Task: estimate the transition-state theory on r²SCAN+rVV10 (no better than guessing on published processes) result for the initial uptake of Mo(CO)6 after the inhibitor pyridine (100 Pa; a layer with a one-molecule gap in each cell wherever it stays) on bare Mo(110) versus amorphous SiO2 with 4.1 OH per nm² (precursor at 10 Pa) (remark: this method missed its lab check on sticking probabilities; first steps on ideal surfaces, not a film's selectivity; one patch of a glass that a learned potential made; the slab has a lower form; this approach missed its lab check on selectivity; uptake on Mo(110) is rough).
Answer: log10 of the ratio of the uptake rate on Mo(110) to that on SiO2 at 150 °C 9.8, log10 of the ratio of the uptake rate on Mo(110) to that on SiO2 at 250 °C 8.2 and log10 of the ratio of the uptake rate on Mo(110) to that on SiO2 at 350 °C 6.8